DFT results

Compound & Symmetry & System & Theory & Distance from the Se atom to its nearest neighbour, F (charge +5) [Å] & Displacement of the Se atom from the lattice site (charge +5) [Å] & Distance from the Se atom to its nearest neighbour, F (charge +4) [Å] & Displacement of the Se atom from the lattice site (charge +4) [Å] & Distance from the Se atom to its nearest neighbour, F (charge +3) [Å] & Displacement of the Se atom from the lattice site (charge +3) [Å] \\
\hline
rutile MgF2 & P42/mnm & Se on F's site & DFT (r2SCAN) & 1.79 & 1.68 & 1.80 & 1.68 & 1.85 & 1.74 \\